Computed values

Compound  Space group  Method  Remark  Alloy formation enthalpy from the Immm parent compounds SnGeO4 and SnSiO4 [meV per atom]
GeO8SiSn2  Immm  rigid-ion Morse (force field)  doubtful: the cell and its end members may not have kept one structure  -2.209